Simulation summary

crystal	symmetry	system	theory	calculated bandgap energy [eV]
(0001) rhombohedral C2 V3 surface	R3̄c	6.8 Å thick film	PBEsol+DMFT	0.00